When Y2RhAl (P21/m) is calculated with r2SCAN, the nearest neighbours (Rh–Al) is 2.57 Å and the nearest neighbours (Y–Rh) is 2.82 Å.

When LaNiRhP2 (P4/nmm) is calculated with r2SCAN, the nearest neighbours (Ni–P) is 2.30 Å, the nearest neighbours (Rh–P) is 2.46 Å and the nearest neighbours (La–P) is 3.05 Å.